First-principles data

## aqueous oxidation of the Si-H bond of SiF3-H by peracetic acid with HF, 3 more explicit waters, c(etchant) = 1 mol/L, etchant preassembled, oxidation in multiple steps
ωB97M-V/SMD//B3LYP-D4 results
remark: this method missed its lab check
electronic energy of the product complex relative to the isolated reactants: -549.0 kJ mol⁻¹

## wet-etch step in which aqueous F⁻ breaks the Ta-O bond of the Ta₂O₅ cluster model TaO(OH)₂-OTaO(OH)₂, 6 extra explicit H2O, [etchant] = 1 M, incoming ligand coordinates to the metal first
ωB97M-V/SMD//B3LYP-D4 results
remark: this method missed its lab check; includes the metal's uptake of water; the metal may hold too few waters; forms with a further bridge, which can be much lower, were left out
electronic energy of the product complex relative to the isolated reactants: -171.4 kJ mol⁻¹

## Ga–As bond cleavage in Ga(OH)₂(H₂O)-AsH₂ (a cluster model of GaAs) by HF in aqueous solution, 1 further explicit water, 1 mol/L etchant, metal-first pathway (the new group binds the metal first)
ωB97M-V/SMD//B3LYP-D4 results
remark: this method missed its lab check; includes the metal's uptake of water; the metal may hold too few waters
electronic energy of the product complex relative to the isolated reactants: -50.0 kJ mol⁻¹

## breaking of the Ti-O bond in a cluster model of TiO₂, Ti(OH)₃-OTi(OH)₃, on reaction with HF₂⁻ in the aqueous phase, 4 extra explicit H2O, [etchant] = 1 M, incoming ligand coordinates to the metal first
ωB97M-V/SMD//B3LYP-D4 results
remark: this method missed its lab check; includes the metal's uptake of water; the metal may hold too few waters; forms with a further bridge, which can be much lower, were left out
electronic energy of the product complex relative to the isolated reactants: -117.3 kJ mol⁻¹

## aqueous cleavage of the Si-O bond of SiF-O at a corner of the prism Si6O9, on the edge between its two triangles, whose other corners bear H (a cluster model of SiO2) by water (helped by H3PO4), plus 3 explicit H2O, etchant conc. 1 M, proceeding associatively
ωB97M-V/SMD//B3LYP-D4 results
remark: this method missed its lab check
electronic energy of the product complex relative to the isolated reactants: -39.5 kJ mol⁻¹

## the aqueous cleavage of the Si-O bond of Si(OH)2F-OSiH3 (a cluster model of SiO2) by HF with H3PO4, 3 further explicit waters, etchant at 1 mol/L, its parts already together, associative path
ωB97M-V/SMD//B3LYP-D4 results
remark: this method missed its lab check
electronic energy of the product complex relative to the isolated reactants: -38.9 kJ mol⁻¹